Within r2SCAN, the (011̄2) surface of L11 PdPt is found to have a work function of 5.47 eV.
The (100) surface of rock-salt LuBi [Fm-3m] was studied in r2SCAN, where its work function equals 3.98 eV.
Within r2SCAN, the (210) surface of GdPdIn [Pnma, #62] is found to have a work function of 3.65 eV.
Within r2SCAN, the (101̄7) surface of ζ-Ti₄N₃ is found to have a work function of 3.36 eV.
Within r2SCAN, the (30-31) surface of hexagonal Sc3In [P63/mmc] is found to have a work function of 3.66 eV.
The (130) surface of Ti₂NbSn [Cmcm, #63] was studied in r2SCAN, where its work function equals 4.01 eV.
The (010) surface of SrCaSi₃ [Cmcm, #63] was studied in r2SCAN, where its work function equals 2.01 eV.
The (01-12) surface of Sc8Ti9TaB36 [R-3m] was studied in r2SCAN, where its work function equals 4.06 eV.